Co(iPr-amd)2 adsorbed on Si-terminated CoSi2(111) precovered with 4.0 CH3 per nm², 1.49 nm² cell, iPr-amd: N,N'-diisopropylacetamidinate by r2SCAN+rVV10//rev-vdW-DF2 (remark: the same calculation in rev-vdW-DF2 missed its lab check on clean surfaces; may be bound too weakly, as this method favours another spin; it binds differently on the clean surface) → change in adsorption energy relative to the clean surface (positive = weaker binding) 1.79 eV
Al(CH3)2 adsorbed on Al/Ir-terminated IrAl(110) precovered with 7.8 Cl per nm², 1.02 nm² cell by optB88-vdW//rev-vdW-DF2 (remark: the same calculation in rev-vdW-DF2 missed its lab check on clean surfaces; it binds differently on the clean surface) → change in adsorption energy relative to the clean surface (positive = weaker binding) 0.12 eV
O adatom on acetylacetonate-covered Ru(10-15) (1.8 ligands nm⁻²), 1.69 nm² cell, acac: acetylacetonate by r2SCAN+rVV10//rev-vdW-DF2 (remark: the same calculation in rev-vdW-DF2 missed its lab check on clean surfaces; the clean surface's cell may differ in width) → change in adsorption energy relative to the clean surface (positive = weaker binding) -0.31 eV
RhCl(CO)2 adsorbed on Al/Rh-terminated RhAl(110) precovered with 5.9 Cl per nm², 1.01 nm² cell by RPBE//rev-vdW-DF2 (remark: the same calculation in rev-vdW-DF2 missed its lab check on clean surfaces; an adsorbed state may be short-lived; it may split as it lands) → change in adsorption energy relative to the clean surface (positive = weaker binding) 1.65 eV
CH3CH2O on acac-precovered Rh(111) (1.9 acac/nm²), 1.57 nm² cell, acac: acetylacetonate by r2SCAN+rVV10//rev-vdW-DF2 (remark: the same calculation in rev-vdW-DF2 missed its lab check on clean surfaces; the slab's lower magnetic state isn't used; the clean surface's cell may differ in width) → change in adsorption energy relative to the clean surface (positive = weaker binding) 0.11 eV
Al(C2H5)3 on the Al/Co-terminated (110) surface of CoAl at an initial C2H5 coverage of 4.4 nm⁻², 0.91 nm² cell by rev-vdW-DF2 (remark: this method missed its lab check on clean surfaces; an adsorbed state may be short-lived; it may split as it lands; it binds differently on the clean surface) → change in adsorption energy relative to the clean surface (positive = weaker binding) 1.00 eV
SiH3SiH2 adsorbed on Mo(110) precovered with 2.3 acac per nm², 1.75 nm² cell, acac: acetylacetonate by optB88-vdW//rev-vdW-DF2 (remark: the same calculation in rev-vdW-DF2 missed its lab check on clean surfaces; an adsorbed state may be short-lived; the layer has a lower arrangement that the search missed; the clean surface's cell may differ in width) → change in adsorption energy relative to the clean surface (positive = weaker binding) 0.37 eV
SiHI2 adsorbed on Si-terminated MnP-structured RhSi(011) (b < a < c) precovered with 8.8 Cl nm⁻², 1.58 nm² cell by r2SCAN+rVV10//rev-vdW-DF2 (remark: the same calculation in rev-vdW-DF2 missed its lab check on clean surfaces; an adsorbed state may be short-lived) → change in adsorption energy relative to the clean surface (positive = weaker binding) 0.72 eV
Si3H8 on Co/Si-terminated CoSi(100) at an EtCp precoverage of 1.9 per nm², 1.56 nm² cell by rev-vdW-DF2 (remark: this method missed its lab check on clean surfaces; it may split as it lands; an adsorbate has partly split; an adsorbed state may be short-lived; the clean surface's cell may differ in width) → change in adsorption energy relative to the clean surface (positive = weaker binding) 0.56 eV
SiH3SiH2SiH2 adsorbate on Si-terminated NiSi2(111) bearing 8.7 Cl atoms nm⁻², 1.15 nm² cell by r2SCAN+rVV10//rev-vdW-DF2 (remark: the same calculation in rev-vdW-DF2 missed its lab check on clean surfaces; the surface itself rearranges; the layer rearranges into a higher form than its reference, and a lower one may exist; an adsorbed state may be short-lived) → change in adsorption energy relative to the clean surface (positive = weaker binding) 1.52 eV
COOH adsorbed on the (211) surface of iridium precovered with 1.6 hfac per nm², 1.82 nm² cell, hfac: hexafluoroacetylacetonate by rev-vdW-DF2 (remark: this method missed its lab check on clean surfaces; the clean surface's cell may differ in width) → change in adsorption energy relative to the clean surface (positive = weaker binding) -0.15 eV
SiH4 adsorbed on Ru/Si-terminated CsCl-type RuSi(110) precovered with 3.1 PF3 per nm², 0.97 nm² cell by rev-vdW-DF2 (remark: this method missed its lab check on clean surfaces; an adsorbed state may be short-lived; it may split as it lands) → change in adsorption energy relative to the clean surface (positive = weaker binding) 0.30 eV
CH2C(C)CH adsorbed on Al-terminated RuAl(100) precovered with 1.9 tmm per nm², 1.07 nm² cell, tmm: trimethylenemethane by r2SCAN+rVV10//rev-vdW-DF2 (remark: the same calculation in rev-vdW-DF2 missed its lab check on clean surfaces) → change in adsorption energy relative to the clean surface (positive = weaker binding) -0.13 eV
NbCl5 on Si-terminated NbSi2(10-12) with 6.5 preadsorbed CH3 per nm², 1.53 nm² cell by RPBE//rev-vdW-DF2 (remark: the same calculation in rev-vdW-DF2 missed its lab check on clean surfaces; the surface itself rearranges; includes a transfer of charge that depends on the cell, and is probably overstated; it may split as it lands; may include a further rebuilding of the surface; the clean surface was searched harder than the layer; it binds differently on the clean surface) → change in adsorption energy relative to the clean surface (positive = weaker binding) 0.77 eV
Cu(acac)2 adsorbed on Al-terminated θ-CuAl2(001) precovered with 2.7 CH3CH(CH2)CH3 per nm², 1.83 nm² cell, acac: acetylacetonate by RPBE//rev-vdW-DF2 (remark: the same calculation in rev-vdW-DF2 missed its lab check on clean surfaces; the surface itself rearranges; the layer rearranges into a higher form than its reference, and a lower one may exist; it may split as it lands; the search may have missed a lower arrangement of the layer; the clean surface was searched harder than the layer) → change in adsorption energy relative to the clean surface (positive = weaker binding) 1.84 eV
Ni(CO)4 on nickel-terminated δ-Ni2Si(100) (axes b < a < c) with a pre-existing chlorine coverage of 3.8 atoms per nm², 1.05 nm² cell by optB88-vdW//rev-vdW-DF2 (remark: the same calculation in rev-vdW-DF2 missed its lab check on clean surfaces; the layer rearranges into a higher form than its reference, and a lower one may exist; it may split as it lands; an adsorbed state may be short-lived) → change in adsorption energy relative to the clean surface (positive = weaker binding) 0.08 eV
SiH adsorbate on Si-terminated Mo3Si(110) bearing 8.9 C atoms nm⁻², 1.35 nm² cell by RPBE//rev-vdW-DF2 (remark: the same calculation in rev-vdW-DF2 missed its lab check on clean surfaces; the surface itself rearranges; the layer rearranges into a higher form than its reference, and a lower one may exist; an adsorbed state may be short-lived; may include a further rebuilding of the surface) → change in adsorption energy relative to the clean surface (positive = weaker binding) 0.74 eV
Ti(N(CH3)2)3Cp adsorbed on Si-terminated C54-TiSi2(111) precovered with 4.4 I per nm², 1.82 nm² cell by RPBE//rev-vdW-DF2 (remark: the same calculation in rev-vdW-DF2 missed its lab check on clean surfaces; it binds differently on the clean surface) → change in adsorption energy relative to the clean surface (positive = weaker binding) 0.23 eV
Si3H8 adsorbate on Si-terminated TaSi2(10-12) bearing 7.9 Br atoms nm⁻², 1.53 nm² cell by RPBE//rev-vdW-DF2 (remark: the same calculation in rev-vdW-DF2 missed its lab check on clean surfaces; the surface itself rearranges; an adsorbed state may be short-lived; it may split as it lands; the layer has a lower arrangement that the search missed; may include a further rebuilding of the surface; the clean surface was searched harder than the layer; it binds differently on the clean surface) → change in adsorption energy relative to the clean surface (positive = weaker binding) 0.32 eV
Al(N(CH3)2)3 adsorbed on Al/Ni-terminated NiAl(110) precovered with 3.0 (Cp) per nm², 1.64 nm² cell by RPBE//rev-vdW-DF2 (remark: the same calculation in rev-vdW-DF2 missed its lab check on clean surfaces; it binds differently on the clean surface) → change in adsorption energy relative to the clean surface (positive = weaker binding) 1.27 eV
TiBr4 adsorbed on Al-terminated γ-TiAl(110) precovered with 6.6 C2H5 per nm², 1.37 nm² cell by rev-vdW-DF2 (remark: this method missed its lab check on clean surfaces; the surface itself rearranges; the program warned about an electronic state; may include a further rebuilding of the surface; it binds differently on the clean surface) → change in adsorption energy relative to the clean surface (positive = weaker binding) 1.80 eV
WCl5 adsorbate on tetragonal WSi2(112) (Si termination) precovered with CH3 at 4.8 nm⁻², 1.24 nm² cell by RPBE//rev-vdW-DF2 (remark: the same calculation in rev-vdW-DF2 missed its lab check on clean surfaces; an adsorbed state may be short-lived; it binds differently on the clean surface) → change in adsorption energy relative to the clean surface (positive = weaker binding) 1.48 eV
Al(C2H5)3 adsorbed on Al/Sc-terminated Al3Sc(111) precovered with 2.5 (MeCp) per nm², 2.03 nm² cell by r2SCAN+rVV10//rev-vdW-DF2 (remark: the same calculation in rev-vdW-DF2 missed its lab check on clean surfaces; the surface itself rearranges; may include a further rebuilding of the surface; the clean surface's cell may differ in width; it binds differently on the clean surface) → change in adsorption energy relative to the clean surface (positive = weaker binding) 0.56 eV
H2 adsorbed on Si-terminated PtSi(011) (axes b < a < c) precovered with 5.1 CH3 per nm², 1.58 nm² cell by rev-vdW-DF2 (remark: this method missed its lab check on clean surfaces; an adsorbed state may be short-lived) → change in adsorption energy relative to the clean surface (positive = weaker binding) 0.01 eV